baddeleyite-type HfO₂, Sr–Li defect pair (Sr_{Hf}–Liᵢ), net magnetization 1 μB (q = 0), 0 μB (q = -1), metastable geometry for q = -1 by DD-r²SCAN (remark: one charge is never the lowest (negative U); such values missed their lab check) → effective harmonic phonon energy of the q = 0 potential energy curve in the 0/-1 configuration coordinate diagram 23 meV, Franck–Condon shift dFC in charge state -1, from the geometry of charge state 0 1.70 eV, SHR in charge state -1, from the geometry of charge state 0 62, effective harmonic phonon energy of the q = -1 potential energy curve in the 0/-1 configuration coordinate diagram 24 meV, luminescence band width at 0 K for capture of an electron by the defect with charge 0 0.57 eV
GaAs, Be–vacancy defect pair (BeGa–VAs), net spin moment of 1 μB for the +1 charge state and 0 μB for the 0, metastable (not ground-state) structure at +1 and 0 by hybrid DFT (HSE06) (remark: one charge is never the lowest (negative U); one vibration describes it poorly; such values missed their lab check) → effective harmonic phonon energy of the q = +1 potential energy curve in the +1/0 configuration coordinate diagram 9 meV, SHR in charge state 0, from the geometry of charge state +1 57, effective harmonic phonon energy of the q = 0 potential energy curve in the +1/0 configuration coordinate diagram 13 meV, luminescence band width at 0 K for capture of an electron by the defect with charge +1 0.14 eV
rutile (TiO₂), substitutional Ni on the Ti site (NiTi), net spin moment: 1 μB for charge +1, 0 μB for charge 0 by HISS (remark: one charge is never the lowest (negative U); the spin is unsure; the same atoms are lower as another defect; a lower electronic state was found; depends on the cell's size; such values missed their lab check) → effective harmonic phonon energy of the q = +1 potential energy curve in the +1/0 configuration coordinate diagram 34 meV, Franck–Condon shift dFC in charge state 0, from the geometry of charge state +1 1.17 eV, SHR in charge state 0, from the geometry of charge state +1 30, effective harmonic phonon energy of the q = 0 potential energy curve in the +1/0 configuration coordinate diagram 34 meV, luminescence band width at 0 K for capture of an electron by the defect with charge +1 0.51 eV
CdTe, interstitial H atom (Hᵢ), net spin moment: 1 μB for charge 0, 0 μB for charge -1 by DFT (r2SCAN) (remark: one charge is never the lowest (negative U); one vibration describes it poorly; such values missed their lab check) → effective harmonic phonon energy of the q = 0 potential energy curve in the 0/-1 configuration coordinate diagram 12 meV, effective harmonic phonon energy of the q = -1 potential energy curve in the 0/-1 configuration coordinate diagram 14 meV
HfZrO4 in Pc, Y on Zr's site next to interstitial H, net spin 1 μB at charge +1 and 0 μB at charge 0, in a metastable form at charge 0 by DFT (r2SCAN) (remark: the same atoms are lower as another defect; one charge would lose its carrier to a band; such values missed their lab check) → effective harmonic phonon energy of the q = +1 potential energy curve in the +1/0 configuration coordinate diagram 22 meV, Franck–Condon shift dFC in charge state 0, from the geometry of charge state +1 0.96 eV, SHR in charge state 0, from the geometry of charge state +1 26, effective harmonic phonon energy of the q = 0 potential energy curve in the +1/0 configuration coordinate diagram 31 meV, luminescence band width at 0 K for capture of an electron by the defect with charge +1 0.54 eV
monoclinic ZrO₂, substitutional Pd on the Zr site (PdZr), net magnetization 2 μB (q = +2), 1 μB (q = +1), metastable geometry for q = +2 by hybrid DFT (HSE06) (remark: the same atoms are lower as another defect; such values missed their lab check) → effective harmonic phonon energy of the q = +2 potential energy curve in the +2/+1 configuration coordinate diagram 31 meV, Franck–Condon shift dFC in charge state +1, from the geometry of charge state +2 1.21 eV, SHR in charge state +1, from the geometry of charge state +2 29, effective harmonic phonon energy of the q = +1 potential energy curve in the +2/+1 configuration coordinate diagram 36 meV, luminescence band width at 0 K for capture of an electron by the defect with charge +2 0.56 eV
cubic Sc2O3 in Ia-3, Mg on Sc's site, on the Sc site with 6 O neighbours at a mean 2.12 Å, net spin 1 μB at charge 0 and 0 μB at charge -1, in a metastable form at charge 0 by DD-r²SCAN (remark: the same atoms are lower as another defect; such values missed their lab check) → effective harmonic phonon energy of the q = 0 potential energy curve in the 0/-1 configuration coordinate diagram 42 meV, Franck–Condon shift dFC in charge state -1, from the geometry of charge state 0 1.55 eV, SHR in charge state -1, from the geometry of charge state 0 28, effective harmonic phonon energy of the q = -1 potential energy curve in the 0/-1 configuration coordinate diagram 51 meV, luminescence band width at 0 K for capture of an electron by the defect with charge 0 0.68 eV
Si, In–O defect pair (In_{Si}–Oᵢ), net spin moment: 1 μB for charge 0, 0 μB for charge -1 by DD-r²SCAN (remark: the pair isn't bound at some charges; one vibration describes it poorly; such values missed their lab check) → effective harmonic phonon energy of the q = 0 potential energy curve in the 0/-1 configuration coordinate diagram 23 meV, SHR in charge state -1, from the geometry of charge state 0 14, effective harmonic phonon energy of the q = -1 potential energy curve in the 0/-1 configuration coordinate diagram 26 meV, luminescence band width at 0 K for capture of an electron by the defect with charge 0 0.08 eV
tetragonal SrTiO₃, substitutional Al on the Ti site (AlTi), net spin moment: 2 μB for charge +1, 1 μB for charge 0 by hybrid DFT (HSE06) (remark: one charge is never the lowest (negative U); depends on the cell's size; may include a distortion of the host itself; such values missed their lab check) → effective harmonic phonon energy of the q = +1 potential energy curve in the +1/0 configuration coordinate diagram 27 meV, Franck–Condon shift dFC in charge state 0, from the geometry of charge state +1 1.31 eV, SHR in charge state 0, from the geometry of charge state +1 35, effective harmonic phonon energy of the q = 0 potential energy curve in the +1/0 configuration coordinate diagram 32 meV, luminescence band width at 0 K for capture of an electron by the defect with charge +1 0.52 eV
bixbyite In₂O₃ in Ia3̄, No. 206, substitutional Ca on the In site (CaIn), In site, CN = 6 (O), d_avg = 2.18 Å, M = 1 μB (q = 0), 0 μB (q = -1) by DD-r²SCAN (remark: the same atoms are lower as another defect; such values missed their lab check) → effective harmonic phonon energy of the q = 0 potential energy curve in the 0/-1 configuration coordinate diagram 25 meV, Franck–Condon shift dFC in charge state -1, from the geometry of charge state 0 1.37 eV, SHR in charge state -1, from the geometry of charge state 0 39, effective harmonic phonon energy of the q = -1 potential energy curve in the 0/-1 configuration coordinate diagram 32 meV, luminescence band width at 0 K for capture of an electron by the defect with charge 0 0.52 eV
rhombohedral LaAlO3 in R-3c, Cu on Al's site, net spin 1 μB at charge +1 and 2 μB at charge 0 by hybrid DFT (HSE06) (remark: such values missed their lab check) → effective harmonic phonon energy of the q = +1 potential energy curve in the +1/0 configuration coordinate diagram 33 meV, Franck–Condon shift dFC in charge state 0, from the geometry of charge state +1 0.91 eV, SHR in charge state 0, from the geometry of charge state +1 19, effective harmonic phonon energy of the q = 0 potential energy curve in the +1/0 configuration coordinate diagram 38 meV, luminescence band width at 0 K for capture of an electron by the defect with charge +1 0.53 eV
GaN, B–vacancy defect pair (BGa–VN), net magnetization 1 μB (q = +2), 0 μB (q = +1), metastable geometry for q = +1 by DFT (r2SCAN) (remark: one charge is never the lowest (negative U); such values missed their lab check) → effective harmonic phonon energy of the q = +2 potential energy curve in the +2/+1 configuration coordinate diagram 20 meV, Franck–Condon shift dFC in charge state +1, from the geometry of charge state +2 0.95 eV, SHR in charge state +1, from the geometry of charge state +2 35, effective harmonic phonon energy of the q = +1 potential energy curve in the +2/+1 configuration coordinate diagram 24 meV, luminescence band width at 0 K for capture of an electron by the defect with charge +2 0.41 eV
alpha-Al₂O₃ in R3̄c, No. 167, La–vacancy defect pair (LaAl–VO), net spin moment: 1 μB for charge +3, 0 μB for charge +2 by DFT (r2SCAN) (remark: one charge would lose its carrier to a band; such values missed their lab check) → effective harmonic phonon energy of the q = +3 potential energy curve in the +3/+2 configuration coordinate diagram 48 meV, Franck–Condon shift dFC in charge state +2, from the geometry of charge state +3 1.26 eV, SHR in charge state +2, from the geometry of charge state +3 17, effective harmonic phonon energy of the q = +2 potential energy curve in the +3/+2 configuration coordinate diagram 63 meV, luminescence band width at 0 K for capture of an electron by the defect with charge +3 0.78 eV
cubic Y₂O₃ in Ia3̄, No. 206, substitutional Cu on the Y site (CuY), Y site, CN = 6 (O), d_avg = 2.28 Å, M = 1 μB (q = +1), 2 μB (q = 0), metastable at q = +1 by DFT (r2SCAN) (remark: may be a broken-symmetry spin state; such values missed their lab check) → effective harmonic phonon energy of the q = +1 potential energy curve in the +1/0 configuration coordinate diagram 35 meV, Franck–Condon shift dFC in charge state 0, from the geometry of charge state +1 0.89 eV, SHR in charge state 0, from the geometry of charge state +1 21, effective harmonic phonon energy of the q = 0 potential energy curve in the +1/0 configuration coordinate diagram 35 meV, luminescence band width at 0 K for capture of an electron by the defect with charge +1 0.51 eV
zinc-blende GaP in F-43m, P on Ga's site, net spin 1 μB at charge +1 and 0 μB at charge 0 by DFT (r2SCAN) (remark: one vibration describes it poorly; such values missed their lab check) → effective harmonic phonon energy of the q = +1 potential energy curve in the +1/0 configuration coordinate diagram 24 meV, SHR in charge state 0, from the geometry of charge state +1 10, effective harmonic phonon energy of the q = 0 potential energy curve in the +1/0 configuration coordinate diagram 25 meV